Calculated properties

- monoclinic (P21/c) HfO2 with In on 6.25% of the cation sites and compensating vacancies on 1.56% of the O sites, clamped to the polar phase's (001) plane at -2% biaxial strain, in its own lowest orientation, one quasi-random Hf30In2O63 cell: r²SCAN+rVV10 mean Bader net atomic charge on oxygen -1.35 e
- product complex for the gas-phase protonolysis reaction PtF6 + PH3 → Pt(PH2)F5 + HF, spin multiplicity 3: r²SCAN-D4//ωB97X-D3(BJ) (remark: not checked against measurements; strong spin-orbit coupling is left out) H_rel (298 K, separated reactants as zero) -223.0 kJ/mol
- intact Al–O bond close to the Al2O3/In0.5Ga0.5As(001) interface with As termination, 1.7 Å into the amorphous Al2O3 from interface 1, the upper As-terminated (001) face of In0.5Ga0.5As against Al2O3, total charge 0, reaction: Al-O + H2 → Al-H + H-O: r²SCAN + harmonic transition-state theory (remark: one path at one site in one model; may include a change elsewhere in the stack; only H's modes are counted; no tunnelling; not checked against measurements) factor by which the forward reaction is faster with hydrogen than with deuterium at 125 °C 1.9, factor by which the forward reaction is faster with hydrogen than with deuterium at 400 °C 1.9, reverse H/D kinetic isotope effect at 125 °C 3.6, reverse H/D kinetic isotope effect at 400 °C 2.3
- amorphous In-Ga oxide (In:Ga = 1:5), O atom (neighbours Ga at 1.80 Å (which has 4 O), Ga at 1.86 Å (5 O), In at 2.14 Å (4 O); 3.3 Å from the defect) at an O vacancy with one H 2.8 Å away (charge 0; as H on metal; the missing O was bonded to 1 In and 2 Ga; the metals nearest to the vacant site are Ga at 2.1 Å, In at 2.2 Å, Ga at 2.6 Å, In at 2.8 Å and Ga at 3.2 Å): r²SCAN (remark: not checked against measurements; a learned potential made the glass; this form is never the stable one in HSE06) isotropic component of the ¹⁷O hyperfine tensor -109 MHz, ¹⁷O hyperfine principal value (smallest in magnitude) -96.0 MHz, principal value of A(¹⁷O) with the second-largest magnitude -96.0 MHz, largest-magnitude principal value of the ¹⁷O hyperfine tensor -136 MHz
- interstitial F at the coincidence interface of tetragonal MoSi2(110) with TiN(001), one solute per 1.06 nm² of interface, lattice-matched at 6:12 surface cells with a 1.7° twist, mismatch strain of 2.7% and -3.8% taken up by TiN: GGA-PBEsol (remark: not checked against measurements; an idealized interface, with no sites tried inside the TiN) segregation energy of the most favorable segregation site, with respect to an interstitial site in bulk MoSi2 (negative for binding) -3.92 eV
- reaction ZrBr4(g) + 4/3 Si3H8(g) → ZrSi2(s) + 2 SiBr2(g) + 16/3 H2(g): optB88-vdW//rev-vdW-DF2 (remark: this method missed its lab check, putting depositions too far uphill) reaction energy from total electronic energies 2.90 eV, Gibbs free energy of reaction at 200 °C and 1 bar partial pressure of each gas 0.00 eV, Gibbs free energy of reaction at 300 °C and 1 bar partial pressure of each gas -0.54 eV, Gibbs free energy of reaction at 400 °C and 1 bar partial pressure of each gas -1.09 eV
- Sc–N bond cleavage in ScF2(H2O)-NHSc(OH)2(H2O) (a cluster model of ScN) by HF in aqueous solution, 3 additional explicit water molecules, 1 M etchant, pathway in which the metal first binds the incoming group: PBE0-D3(BJ)/SMD//B3LYP-D4 (remark: this method missed its lab check; includes the metal's uptake of water; the metal may hold too few waters; forms with a further bridge, which can be much lower, were left out) complexation free energy at 25 °C (reactant complex minus separated reactants) -79.0 kJ/mol, ΔG of TS1 for Sc-F bond formation at 25 °C with respect to the separate reactants -55.1 kJ/mol, Gibbs free energy of the intermediate (bond intact, new non-water ligand on the metal) relative to the separated reactants at 25 °C -103.6 kJ/mol, relative Gibbs energy of TS2 (Sc-N cleavage and H transfer, 25 °C, separated reactants = 0) -59.7 kJ/mol, G(product complex) − G(separated reactants) at 25 °C -166.0 kJ/mol
- reaction Rh(CH2CHCHCH2)(Cp)* → Rh(CH2CHCHCH)(Cp)* + H* on Rh(111) precovered with 10.2 O per nm², in-plane cell area 1.57 nm²: harmonic transition-state theory on RPBE//rev-vdW-DF2 (remark: any barrier to entering the layer is left out; may be too fast, as any rise to the separated fragments isn't counted) log10 γ (reaction probability per gas-phase collision with the surface, no blocking by the layer, 300 °C) -18.2
- gas-phase dissociative ionization e⁻ + MgCp(SiMe3) → MgCp + SiMe3⁺ + 2 e⁻: B2GP-PLYP-D3(BJ)//ωB97X-D3(BJ) (remark: not checked against measurements) E_th (thermochemical, 0 K) 8.61 eV
- sphalerite-type AlN with Sr and Hf occupying 16.7% and 16.7% of the cation sublattice, respectively, cell and ions relaxed to zero stress, single Al32Sr8Hf8N48 SQS cell: GGA-PBEsol (remark: not checked against measurements) unit-cell edge length a 4.643 Å
- Ga2O3 in the amorphous state, Ga atom (bonded to 5 O at 1.86 to 2.05 Å), quenched structure 7, no defects: r²SCAN (remark: such values missed their lab check; a learned potential made the glass) C_Q(⁷¹Ga) -14.0 MHz, EFG asymmetry parameter η 0.77
- HfF4 (amorphous), ligand transfer F* + Al(C2H5)3 → C2H5* + AlF(C2H5)2, which hands C2H5 to a top Hf atom (originally bonded to 6 F), surface area of 1.39 nm² per cell: r²SCAN+rVV10 (remark: not checked against measurements; one site of one small amorphous model) energy of the most strongly bound state found relative to the separated reactants -1.99 eV, energy change from the most tightly bound state found to the separated products 2.14 eV
- the aqueous cleavage of the Si-N bond of Si(NH2)2(OH)-NHSiH3 (a cluster model of silicon nitride) by HF2⁻, 4 further explicit waters, etchant at 1 mol/L, an alternative to the lowest path found, associative path: ωB97M-V/C-PCM//B3LYP-D4 (remark: this method missed its lab check; ωB97M-V's Si-N barriers are far below those from measured etch rates) ΔG‡ at 25 °C (maximum rise in G from the reactants or any prior minimum) 87.1 kJ/mol
- IGZO (InGaZnO4) (P2/m, #10), defect pair of Si substituting for Ga and an In vacancy (Si(Ga)–V(In)), cation-ordered structure, In site coordinated by 6 O, average distance 2.19 Å, total magnetic moment 1 μB for q = -1 and 0 μB for q = -2: DD-r²SCAN configuration-coordinate difference ΔQ between the q = -1 and q = -2 equilibrium geometries 3.18 amu^½ Å, maximum ionic displacement between the -1 and -2 charge states 0.20 Å
- alpha-quartz SiO2 (P3221), Zr on Si's site next to a vacancy of Si, net spin 0 μB at charge 0 and 1 μB at charge -1: DD-r²SCAN configuration-coordinate difference ΔQ between the q = 0 and q = -1 equilibrium geometries 9.35 amu^½ Å, maximum ionic displacement between the 0 and -1 charge states 1.33 Å
- alpha-silicon nitride, Mn at an interstitial site (Mn(i)): r²SCAN (remark: a lower state may be missing) no. of unpaired e⁻ (charge -3) 2
- silicon (Si), defect pair of a substitutional Pt impurity and a substitutional Zn impurity (Pt(Si)–Zn(Si)), charge -1, spin 1/2, about Cs symmetry, nucleus: Si with 3 Si at 2.33 to 2.35 Å and 1 Zn at 2.35 Å, 3.9 Å from the atom with the most spin: PBEsol on HSE06 geometries (remark: sensitive to the k-mesh) atomic spin population (Voronoi partitioning) 0.026 electrons
- gaseous Rh(allyl)(CO)3, name: (allyl)tricarbonylrhodium: G0W0@ωB97X-D3(BJ)//ωB97X-D3(BJ) (remark: not checked against measurements) ionisation energy of occupied level 1, counted from the highest, degenerate levels grouped 7.9 eV, ionisation energy of occupied level 2, counted from the highest, degenerate levels grouped 8.9 eV, ionisation energy of occupied level 3, counted from the highest, degenerate levels grouped 9.0 eV, ionisation energy of occupied level 4, counted from the highest, degenerate levels grouped 10.0 eV, ionisation energy of occupied level 5, counted from the highest, degenerate levels grouped 10.2 eV, ionisation energy of occupied level 6, counted from the highest, degenerate levels grouped 11.6 eV
- reaction TiCpCl3(g) + 7/4 Si2H6(g) → TiSi2(s) + 3/2 SiCl2(g) + 5/2 C2H2(g) + 21/4 H2(g): r²SCAN+rVV10//rev-vdW-DF2 (remark: this method missed its lab check, putting depositions too far uphill) reaction energy from total electronic energies 8.58 eV, Gibbs free energy of reaction at 200 °C and 1 bar partial pressure of each gas 4.04 eV, Gibbs free energy of reaction at 300 °C and 1 bar partial pressure of each gas 3.20 eV, Gibbs free energy of reaction at 400 °C and 1 bar partial pressure of each gas 2.36 eV
- TaCl5 bound to hydroxylated monoclinic HfO2(001), areal density of bridging OH 7.6/nm², non-dissociative adsorption, θ = 0.95 nm⁻²: r²SCAN+rVV10 E_def(surface) 2.37 eV, adsorbate deformation energy 3.83 eV, interaction energy of the deformed adsorbate and surface -8.49 eV, ΔE_c,nl on adsorption (nonlocal dispersion term) -0.73 eV, zero-point vibrational energy difference upon adsorption 0.03 eV, highest adsorbate harmonic frequency 381 cm-1
- m-zirconium dioxide, defect pair of C substituting for O and La substituting for Zr (C(O)–La(Zr)), charge 0, spin 1/2, on the O site with 4 Zr at a mean 2.21 Å, about C1 symmetry, nucleus: Zr with 6 O at 2.03 to 2.22 Å and 1 C at 2.54 Å, 2.54 Å from the atom with the most spin: PBEsol on HSE06 geometries (remark: the isotropic part lacks core polarization) axial hyperfine parameter b of ⁹¹Zr (defined by A∥ = a + 2b) -11.4 MHz
- a-InGaZnO (In:Ga:Zn = 3:2:1), In atom (bonded to 6 O; 3.89 Å from the defect) at an O vacancy (charge +2; the missing O was bonded to 1 Ga and 3 Zn; nearest metals Zn at 2.4 Å, Zn at 2.5 Å, Zn at 2.6 Å, Ga at 2.7 Å and In at 3.1 Å): LAK on r²SCAN geometries (remark: such values missed their lab check, which had only other elements; a learned potential made the glass) ¹¹⁵In nuclear quadrupole coupling constant (C_Q) 215 MHz
- transition structure of the aqueous acid hydrolysis (H3O⁺) of Cd-Se in the Cd(OH)(H2O)2-SeH model cluster of CdSe, 3 further explicit waters, etchant at 1 mol/L, hydrolysis; at this point: 2 Cd-O bonds form and Cd-Se breaks: ωB97M-V/SMD//B3LYP-D4 (remark: a structure keeps a stray imaginary mode) Wiberg bond index of the Cd–Se bond to the leaving group 0.07, intrinsic atomic orbital partial charge on the central cadmium atom 1.57 e, net atomic charge of the leaving Se from IAO population analysis -0.82 e
- dicobalt hexacarbonyl tert-butylacetylene adsorbed on fluorinated rutile TiO2(110), with 5.2 terminal F and 5.2 bridging F per nm², non-dissociative adsorption, θ = 0.65 nm⁻²: RPBE-D3//r²SCAN+rVV10 (remark: not checked against measurements; its spin isn't that in which it was relaxed; the gap nearly closes, so it's sensitive to the cell and method; depends on the slab's thickness; the surface is metastable, as it has a lower form) ΔE_ads (negative means binding) -0.95 eV
- Hf replacing In near the interface of an amorphous HfO2 layer on amorphous In2O3, 1.2 Å into the amorphous In2O3 from interface 1, at a site bonded to 5 O, Fermi level at the VBM of amorphous In2O3, against hcp Hf and tetragonal In: HISS (remark: one site in one model; a hybrid's energy for a metal is a doubtful reference; not checked against measurements) formation energy for a defect charge of +1 -8.74 eV
- F_O defect in a-In-Ga-Zn-O with a cation ratio of In:Ga:Zn = 1:1:4, where the host O had bonds of 1.84, 1.99, 2.18 and 2.25 Å to Ga, Zn, In and Zn, respectively: HISS (remark: a learned potential made the glass; not checked against measurements; one site in one model) Fermi level, counted upwards from the conduction band minimum, at which the ion takes two electrons and parts into a neutral O vacancy and a distant ion (charge +1) 0.25 eV
- wurtzite AlN (P63mc), Ni on Al's site, charge +1, spin 1, about C3v symmetry, nucleus: Al with 4 N at 1.87 to 1.94 Å, 3.13 Å from the atom with the most spin, mean of 3 alike: r²SCAN on HSE06 geometries (remark: may be spin-contaminated; the isotropic part lacks core polarization) a_iso(²⁷Al) 4.80 MHz, ²⁷Al dipolar hyperfine coupling b (A_∥ = a_iso + 2b) 0.56 MHz
- zinc-blende ZnS(110), with one H2S for each top Zn, a third of them split into SH and H, band of the less bonded S-H stretch of hydrogen-bonded SH2 bonded to Zn (the higher in wavenumber of 2 such; one mode per cell) at the reacting site after the step S-H* + SiMe3(NMe2) → S-SiMe3* + HNMe2, 1.2 nm² cell: GGA-PBEsol (remark: not checked against measurements; the product may have lower forms; rough, from few k-points) absolute IR intensity A per cell (E ∥ surface, both directions summed) 850 km/mol
- reaction CuI* + H* → Cu* + HI* on Al/Cu-terminated η2-CuAl(001) (axes b < c < a): RPBE//rev-vdW-DF2 (remark: this method puts whole depositions too far uphill) ΔE_r (each adsorbed species calculated separately) 2.01 eV
- titanium mononitride (TiN) (Fm-3m, #225), one added atom of antimony, having replaced one N by kick-out, that N pushed off its site: r²SCAN net Bader charge of antimony -0.88 e, Sb magnetic moment 0 μ_B, defect relaxation volume 32.8 Å³, minimum Sb-Ti distance 2.42 Å, minimum Sb-N distance 2.84 Å
- amorphous oxide of Ga and Zn in the atomic ratio 5:1, Ga atom (bonded to 5 O; 3.54 Å from the defect) at an O vacancy holding one H (charge +1; as H on metal; the missing O was bonded to 3 Ga; nearest metals Ga at 1.6 Å, Ga at 2.0 Å, Ga at 3.0 Å, Ga at 3.1 Å and Zn at 3.3 Å): HSE06 on r²SCAN geometries (remark: such values missed their lab check; a learned potential made the glass; includes a lasting rearrangement of the glass) C_Q(⁷¹Ga) 26.6 MHz
- vapor-phase conversion of Rh(CH2CHCH2)(CO)2 into Rh(CH2CHCH2)(C2H5)I(CO)2 via CH3CH2I oxidative addition: r²SCAN-D4//ωB97X-D3(BJ) (remark: the same calculation in ωB97M-V missed its lab check on transition metals' reaction enthalpies; the path may end in a higher isomer of the product) ΔH_rxn at 298 K -43.7 kJ/mol